the gas-phase dissociation FeCp(SiH3)(CO)2⁻ → FeCp(CO)2 + SiH3⁻ was studied in ωB97M-V//ωB97X-D3(BJ) (remark: not checked against measurements; the double hybrid and the other functionals disagree), where its energy change on dissociation at 0 K equals 1.55 eV.
Within ωB97M-V//ωB97X-D3(BJ), the gas-phase dissociation RhH(chd)⁻ → RhH⁻ + chd (chd: 1,3-cyclohexadiene) (remark: not checked against measurements) is found to have an energy change on dissociation at 0 K of 1.93 eV.
the gas-phase dissociation GeCl2(NH3)⁻ (in loosely held pieces) → GeCl(NH3)⁻ (as loosely held pieces) + Cl was studied in ωB97M-V//ωB97X-D3(BJ) (remark: not checked against measurements), where its energy change on dissociation at 0 K equals 4.30 eV.
the gas-phase fragmentation of MoCl(OH)⁺ to Cl⁺ and neutral Mo(OH) was studied in ωB97M-V//ωB97X-D3(BJ) (remark: not checked against measurements), where its energy change on dissociation at 0 K equals 9.35 eV.
the gas-phase dissociation CF3C≡CH⁻ → CF3CC + H⁻ (parent molecule: 3,3,3-trifluoropropyne) was studied in ωB97M-V//ωB97X-D3(BJ) (remark: not checked against measurements; the ion is at best metastable), where its energy change on dissociation at 0 K equals 5.00 eV.
the gas-phase dissociation TiMeF⁻ → TiF + CH3⁻ was studied in ωB97M-V//ωB97X-D3(BJ) (remark: not checked against measurements), where its energy change on dissociation at 0 K equals 3.43 eV.
Within ωB97M-V//ωB97X-D3(BJ), the gas-phase dissociation CF3CF=CH2⁺ → CF3CCH2 + F⁺ (parent molecule: 2,3,3,3-tetrafluoropropene) (remark: not checked against measurements) is found to have an energy change on dissociation at 0 K of 12.12 eV.
the gas-phase dissociation B(allyl)Cl2⁻ → BCl2⁻ + allyl was studied in ωB97M-V//ωB97X-D3(BJ) (remark: not checked against measurements), where its energy change on dissociation at 0 K equals 2.82 eV.
Within ωB97M-V//ωB97X-D3(BJ), the gas-phase dissociation InMe(OtBu)⁺ → InMe + OtBu⁺ (rearranged) (remark: not checked against measurements) is found to have an energy change on dissociation at 0 K of 1.46 eV.
the gas-phase dissociation CF3O⁺ (much stretched) → COF2⁺ + F (parent molecule: trifluoromethoxy radical) was studied in ωB97M-V//ωB97X-D3(BJ) (remark: not checked against measurements; DFT may falsely share the charge between the ion's pieces), where its energy change on dissociation at 0 K equals 1.12 eV.
Within ωB97M-V//ωB97X-D3(BJ), SiF(OH)₂⁺ formation via neutral loss of OH from SiF(OH)₃⁺ in the gas phase (remark: not checked against measurements) is found to have an energy change on dissociation at 0 K of 1.84 eV.
the gas-phase dissociation NiCl2(SMe2)⁻ → NiCl(SMe2) + Cl⁻ was studied in ωB97M-V//ωB97X-D3(BJ) (remark: not checked against measurements), where its energy change on dissociation at 0 K equals 1.77 eV.
Within ωB97M-V//ωB97X-D3(BJ), the decomposition of gaseous NH₂I⁻ (loosely associated fragments) into neutral NHI and the H⁻ anion (remark: not checked against measurements) is found to have an energy change on dissociation at 0 K of 4.81 eV.
Within ωB97M-V//ωB97X-D3(BJ), the gas-phase dissociation WO2Cl⁻ → WOCl⁻ + O (remark: not checked against measurements; a ground state's spin is unsure) is found to have an energy change on dissociation at 0 K of 7.64 eV.
the gas-phase dissociation Mo(NtBu)F⁻ → MoF + NtBu⁻ was studied in ωB97M-V//ωB97X-D3(BJ) (remark: not checked against measurements), where its energy change on dissociation at 0 K equals 5.61 eV.
the gas-phase dissociation Mo(MeCp)(CO)⁺ → Mo(MeCp) + CO⁺ was studied in ωB97M-V//ωB97X-D3(BJ) (remark: not checked against measurements), where its energy change on dissociation at 0 K equals 10.14 eV.
the SO⁻ + F dissociation channel of isolated SOF⁻ was studied in ωB97M-V//ωB97X-D3(BJ) (remark: not checked against measurements), where its energy change on dissociation at 0 K equals 3.92 eV.
the gas-phase dissociation Sn(NEtMe)⁻ → Sn⁻ + NEtMe was studied in ωB97M-V//ωB97X-D3(BJ) (remark: not checked against measurements), where its energy change on dissociation at 0 K equals 1.96 eV.
the unimolecular decomposition of the free IrF₃(NH₂) cation to F + IrF₂(NH₂)⁺ was studied in ωB97M-V//ωB97X-D3(BJ) (remark: not checked against measurements; a ground state's spin is unsure; spin-contaminated), where its energy change on dissociation at 0 K equals 2.27 eV.
Within ωB97M-V//ωB97X-D3(BJ), the gas-phase dissociation InMe3(C2H4)⁻ → InMe2(C2H4) + CH3⁻ (remark: not checked against measurements) is found to have an energy change on dissociation at 0 K of 3.00 eV.
the gas-phase dissociation SiHMe(OEt)⁻ → SiHMe + OEt⁻ was studied in ωB97M-V//ωB97X-D3(BJ) (remark: not checked against measurements), where its energy change on dissociation at 0 K equals 3.18 eV.
Within ωB97M-V//ωB97X-D3(BJ), the gas-phase dissociation Ru(PMe3)⁺ → Ru + PMe3⁺ (remark: not checked against measurements; an atom's spin-orbit lowering may be too small) is found to have an energy change on dissociation at 0 K of 3.76 eV.
the gas-phase dissociation SeCl(NEtMe)⁻ (in loosely held pieces) → Se(NEtMe) + Cl⁻ was studied in ωB97M-V//ωB97X-D3(BJ) (remark: not checked against measurements), where its energy change on dissociation at 0 K equals 0.66 eV.
the SbH(SiH₃)⁻ + H dissociation channel of isolated SbH₂(SiH₃)⁻ was studied in ωB97M-V//ωB97X-D3(BJ) (remark: not checked against measurements; the ion is at best metastable), where its energy change on dissociation at 0 K equals 0.91 eV.
the gas-phase dissociation Bi(OtBu)⁺ → Bi + OtBu⁺ (rearranged) was studied in ωB97M-V//ωB97X-D3(BJ) (remark: not checked against measurements), where its energy change on dissociation at 0 K equals 0.83 eV.
Within ωB97M-V//ωB97X-D3(BJ), the BHF⁻ + Cl dissociation channel of isolated BHFCl⁻ (remark: not checked against measurements; the ion is at best metastable) is found to have an energy change on dissociation at 0 K of 4.67 eV.
the gas-phase fragmentation of NbO(OH)₃⁺ to O⁺ and neutral Nb(OH)₃ was studied in ωB97M-V//ωB97X-D3(BJ) (remark: not checked against measurements; a ground state's spin is unsure), where its energy change on dissociation at 0 K equals 11.14 eV.
Within ωB97M-V//ωB97X-D3(BJ), the unimolecular decomposition LaF₂⁻ → F⁻ + LaF in vacuum (remark: not checked against measurements; spin-contaminated; the ion may have a lower form) is found to have an energy change on dissociation at 0 K of 4.16 eV.
Within ωB97M-V//ωB97X-D3(BJ), the unimolecular decomposition SnH₃(SiH₃)⁻ → SiH₃ + SnH₃⁻ in vacuum (remark: not checked against measurements; the ion is at best metastable) is found to have an energy change on dissociation at 0 K of 0.94 eV.
Within ωB97M-V//ωB97X-D3(BJ), the unimolecular decomposition of the free FeI(CO) cation to I + Fe(CO)⁺ (remark: not checked against measurements; unsure, as CCSD(T) disagrees) is found to have an energy change on dissociation at 0 K of 2.02 eV.
Within ωB97M-V//ωB97X-D3(BJ), the unimolecular decomposition HfH₃(SH)⁻ → SH + HfH₃⁻ in vacuum (remark: not checked against measurements; a ground state's spin is unsure) is found to have an energy change on dissociation at 0 K of 4.65 eV.
Within ωB97M-V//ωB97X-D3(BJ), the WF₃(OH)⁻ + F dissociation channel of isolated WF₄(OH)⁻ (remark: not checked against measurements; a ground state's spin is unsure) is found to have an energy change on dissociation at 0 K of 5.17 eV.